Mo3Ta2 (P4/mmm, No. 123) by r²SCAN -> mean density of states in a window of roughly ±0.4 eV centred on EF 0.602 states/eV per atom
wurtzite InN (P63mc), Fe substituting for In, 1 in 18 by LMBJ -> total spin magnetic moment of the cell 5 μB, maximum spin magnetic moment on a single atom 3.924 μB
MoCsO3 (P21/m, No. 11) by HSE06 -> maximum spin magnetic moment on a single atom 0.910 μB
K2Rb2OBr2 (I4/mmm, No. 139), point defect V_O⁰, 35 atoms per supercell, pure elements as reference by r²SCAN -> defect formation enthalpy ΔHf 4.85 eV
Ga5Mn2Ti (I4/mmm, No. 139), (100) facet, 5.7 Å thick by vdW-DF-C09 (remark: doubtful: it includes the strain energy of another functional's geometry) -> surface formation energy 1.81 J m-2
ordered In2S1.5Se1.5 (C2, No. 5), (100) facet, 19.6 Å thick by TM (remark: doubtful: it includes the strain energy of another functional's geometry) -> surface formation energy 0.43 J m-2
Rh6MgSi4 (P-6m2, No. 187), point defect V_Rh⁰ (5-fold site), supercell size: 33 atoms by PBEsol -> mean density of states in a window of roughly ±0.4 eV centred on EF 0.372 states/eV per atom
Sr3Au2Al7 (R-3m) by PET-OMat-S (machine-learned potential) -> modulus of rigidity (Hill average) 37.49 GPa, Hill Young's modulus EH 92.21 GPa, ν_VRH 0.230, longitudinal wave speed cL in a polycrystal 4.483 km s⁻¹, transverse acoustic velocity vT in polycrystalline form 2.655 km s⁻¹, θD from the mean sound velocity 312.5 K
Al2NiCoIr2Hf2 (P-4m2, No. 115), point defect Ru_Ir (site 1 of 2), site fraction 1/8 by r²SCAN+rVV10 (remark: doubtful) -> mean density of states in a window of roughly ±0.4 eV centred on EF 0.372 states/eV per atom, near-EF spin polarization 32.54 %, total spin magnetic moment of the cell 4.047 μB, maximum spin magnetic moment on a single atom 1.349 μB
Al2Mn2V3 (R-3m, No. 166) by PET-OMat-S (machine-learned potential) -> formation energy per atom -0.28 eV atom⁻¹
CuRhIrBa (R3m, No. 160) by r²SCAN -> formation energy per atom -0.17 eV atom⁻¹
PdRb2O2 (Cmc21, No. 36), (010) facet, 11.2 Å thick by r²SCAN+D3(BJ) -> electron affinity (EA) 1.31 eV
CuPt4 (I4/m, No. 87), (110) facet, 12.9 Å thick by HSE06 -> E_vac − EF 5.34 eV
Ni4HfP2 (P42/mnm, No. 136), (001) facet, 5.3 Å thick by r²SCAN+rVV10 -> E_vac − EF 4.61 eV
Ga8RhSc2 (Cmmm, No. 65), point defect Hf_Sc, site fraction 1/6 by r²SCAN -> mean density of states in a window of roughly ±0.4 eV centred on EF 0.301 states/eV per atom
Zr2RhNiCu2In2 (P-4m2), neutral Rh vacancy, 32-atom cell by r²SCAN+rVV10 -> mean density of states in a window of roughly ±0.4 eV centred on EF 0.531 states/eV per atom
Ga4Zr5 (P63/mcm, No. 193), point defect Pb_Ga (8-fold site), site fraction 1/16 by SevenNet-0 (machine-learned potential) -> ΔE_sub 1.17 eV
Zn2Hf3 (P4/mmm, No. 123), (101) facet, 9.5 Å thick by HSE06 -> theoretical electronic band gap 0.00 eV
Ba2GeNAs (P21/m), (010) surface, 8.4 Å film by HSE06 -> theoretical electronic band gap 0.82 eV
SnPd5Te2, point defect V_Pd⁰ (10-fold site) in a sheet, 32 atoms per supercell, pure elements as reference by PET-OMAD-S (machine-learned potential) -> defect formation enthalpy ΔHf 1.21 eV
In4Au3Sb2 (Immm, No. 71), (010) facet, 7.0 Å thick by HSE06 (remark: doubtful: the cell's symmetry or starting geometry may have kept it from a lower structure) -> E_vac − EF 4.26 eV
W9Nb3S17ClTe6 (P31m, No. 157) by r²SCAN+D3(BJ) -> mean density of states in a window of roughly ±0.4 eV centred on EF 0.226 states/eV per atom
VCs3O2S2 (Imm2, No. 44) by PBEsol+U -> electron effective mass m* 1.68 mₑ
TiNb2Se6, freestanding sheet by r²SCAN-L -> mean density of states in a window of roughly ±0.4 eV centred on EF 0.566 states/eV per atom
Nb3B4 (C2/m), V substituting for Nb (7-fold site), 1 in 15 by PBEsol -> ΔE_sub 0.19 eV
Co2La2Mg (P4/mbm, No. 127) by rVV10 -> mean density of states in a window of roughly ±0.2 eV centred on EF 1.112 states/eV per atom
Ta3Zr2Ge4 (P21/c, No. 14) by r²SCAN+SOC -> mean density of states in a window of roughly ±0.4 eV centred on EF 0.344 states/eV per atom
OsCuSr2O6 (I4/m, No. 87), (100) facet, 10.7 Å thick by r²SCAN+D3(BJ)-ATM (remark: doubtful: it includes the strain energy of another functional's geometry) -> surface formation energy 1.10 J m-2
La3P2 (R-3m, No. 166), point defect V_La⁰ (3-fold site), 35-atom supercell, P-rich conditions by r²SCAN+SOC (remark: doubtful: it includes the strain energy of another functional's geometry) -> defect formation enthalpy ΔHf 0.43 eV
AlCoMn2 (P4mm, No. 99), (110) facet, 4.0 Å thick by BEEF-vdW -> magnetic moment per atom 2.01 μB/atom
CuAlSTe (I212121), Cd substituting for Al, 1 in 8 by PET-OMAD-S (machine-learned potential) -> ΔE_sub 0.77 eV
CrV3Se8 (R-3m, No. 166), freestanding sheet, 2 monolayers by r²SCAN+rVV10 -> mean density of states in a window of roughly ±0.2 eV centred on EF 0.517 states/eV per atom, near-EF spin polarization 80.96 %, maximum spin magnetic moment on a single atom 2.791 μB